DFT results

formula & symmetry & method & remark & result \\
\hline
Ti₅PtZn₂ & C2/m, No. 12 & r2SCAN & - & density of states within about 0.4 eV of the Fermi level 1.093 states/eV per atom \\
BaAgBi & P6̄m2, No. 187 & HSE06 & doubtful & density of states within about 0.4 eV of the Fermi level 0.072 states/eV per atom \\
BeCd₃S₄ & I4̄2m, No. 121 & HSE06 & - & theoretical smallest direct gap 2.699 eV \\
FePt₄Ni₄ & I4/mmm, No. 139 & MACE-MPA-0 (machine-learned potential) & - & shear modulus (Hill average) 89.34 GPa; Young's modulus (Hill average) 236.8 GPa; elastic constant C11 346.1 GPa; elastic constant C12 141.0 GPa; elastic constant C13 187.5 GPa; elastic constant C33 310.3 GPa \\